First-principles data

Task: estimate the WC result for Cd3PI3 (Pm, #6).
Answer: enthalpy of formation -0.5 eV atom⁻¹

Task: estimate the PET-MAD-S 1.6 (machine-learned potential) result for ZrTiSi2 (Pmn21).
Answer: enthalpy of formation -0.9 eV atom⁻¹

Task: estimate the SCAN result for Na2Be2AsP (C2/m).
Answer: enthalpy of formation -0.6 eV atom⁻¹

Task: estimate the HSE06 result for In4Sn4BiSb3 (P-43m, #215).
Answer: enthalpy of formation 0.2 eV atom⁻¹

Q: What does SG4 give for InGa2AlP3Sb (Cm)?
A: The enthalpy of formation is -0.2 eV atom⁻¹.

Task: estimate the HSE06 result for BaSr2ZnSi2O8 (P-3m1).
Answer: enthalpy of formation -2.9 eV atom⁻¹

Q: What does PBEsol give for ScAlN2 (Pmmn, #59)?
A: The enthalpy of formation is -1.6 eV atom⁻¹.

Q: What does MS1 give for Hf3TiCN3 (I4mm, #107) (remark: doubtful: it includes the strain energy of another functional's geometry)?
A: The enthalpy of formation is -1.6 eV atom⁻¹.